First-principles data

formula  space group  functional  energy relative to the rutile structure [meV/atom]
tantalum(IV) oxide  Fm-3m  RPA@r²SCAN  188.5